With HSE06 on r2SCAN geometries, we obtain for an O atom (bonded to 1 Ga and 3 Zn; 3.21 Å from the defect) at an O vacancy (charge 0; the missing O was bonded to 1 In, 1 Ga and 2 Zn; nearest metals In at 1.5 Å, Ga at 1.8 Å, Zn at 2.2 Å, Zn at 2.7 Å and Ga at 3.5 Å) in a-InGaZnO<sub>4</sub> model prepared by cooling at 3 K/ps (remark: such values missed their lab check; a learned potential made the glass; includes a lasting rearrangement of the glass) a ¹⁷O quadrupolar coupling constant C_Q of -2.85 MHz.